| compound | space group | theory | remark | result |
|---|---|---|---|---|
| calcium copper gallium germanide CaCu2GaGe | Imm2 | r2SCAN | - | interband imaginary permittivity ε″ at 0.5 eV 17; interband imaginary permittivity ε″ at 0.75 eV 26; interband imaginary permittivity ε″ at 1 eV 16; interband imaginary permittivity ε″ at 1.25 eV 14; interband imaginary permittivity ε″ at 1.5 eV 15; interband imaginary permittivity ε″ at 2 eV 14 |
| Ta-Ag-Al compound Ta2AgAl3 | P63/mmc | r2SCAN | - | Ta-site V_zz -14.8 ×10²¹ V/m²; (V_xx − V_yy)/V_zz at the Ta site 0.00; Ta quadrupolar coupling constant C_Q (absolute value) 1138 MHz; highest-frequency Ta NQR line 244 MHz; Ag-site V_zz 5.29 ×10²¹ V/m²; (V_xx − V_yy)/V_zz at the Ag site 0.00 |
| C14H15BrO3 | P21 | r2SCAN+rVV10 | - | mean atoms-in-molecules (AIM) basin volume for C 9.0 Å³; mean atoms-in-molecules (AIM) basin volume for H 6.5 Å³; mean atoms-in-molecules (AIM) basin volume for O 16.9 Å³; mean atoms-in-molecules (AIM) basin volume for Br 35.3 Å³ |
| Tl2Te3O7 | P-1 | r2SCAN | - | Tl 6s orbital occupancy per atom 1.8; centre of gravity of the occupied Tl 6s states with respect to the top of the valence band -2.88 eV; Tl 6p orbital occupancy per atom 0.7; centre of gravity of the occupied Tl 6p states with respect to the top of the valence band -2.68 eV; Te 5s orbital occupancy per atom 1.3; centre of gravity of the occupied Te 5s states with respect to the top of the valence band -8.42 eV |
| orthorhombic HoAlO3 | - | HSE06 | 4f levels left out | calculated minimum direct energy gap 7.66 eV |
| barium chromium copper arsenide BaCrCuAs2 | I-4m2 | r2SCAN | - | C11 111 GPa; C12 22.1 GPa; C13 46.2 GPa; C33 79.7 GPa; C44 31.3 GPa; C66 27.1 GPa |
| Rh8SbTe2 | Immm | r2SCAN | - | unscreened plasma energy of the conduction electrons 3.19 eV; minimum unscreened plasma energy over polarizations 2.89 eV; energy of the lowest-lying plasmon 17.72 eV; −ε′/ε″ (633 nm) 0.23; total solar absorptance of an opaque surface 36 %; visible transmittance T_vis at a film thickness of 10 nm 16 % |
| Gd-Fe-Co compound Gd2FeCo2 | Immm | r2SCAN | - | Gd-site V_zz -13.8 ×10²¹ V/m²; (V_xx − V_yy)/V_zz at the Gd site 0.51; Gd quadrupolar coupling constant C_Q (absolute value) 423 MHz; highest-frequency Gd NQR line 220 MHz; Fe-site V_zz 5.96 ×10²¹ V/m²; (V_xx − V_yy)/V_zz at the Fe site 0.81 |
| mercury iridium bromide Hg2IrBr8 | C2/m | HSE06 | - | largest magnitude of the magnetisation integrated over one Ir-centred atomic sphere 0.54 μ_B |
| Hf-Be compound Hf2Be17 | R-3m | r2SCAN | - | Fermi-level DOS projected onto Hf 5d orbitals (per eV per Hf atom) 0.44 |
| Hf-Nb compound HfNb8 | C2/m | r2SCAN | - | interband imaginary permittivity ε″ at 3 eV 18; interband imaginary permittivity ε″ at 5 eV 17 |
| platinum nickel germanide Pt2NiGe | I4/mcm | r2SCAN | - | Fermi-level DOS projected onto Pt 5d orbitals (per eV per Pt atom) 0.18; Fermi-level DOS projected onto Ni 3d orbitals (per eV per Ni atom) 0.38; Fermi-level DOS projected onto Ge 4s orbitals (per eV per Ge atom) 0.005; Fermi-level DOS projected onto Ge 4p orbitals (per eV per Ge atom) 0.050 |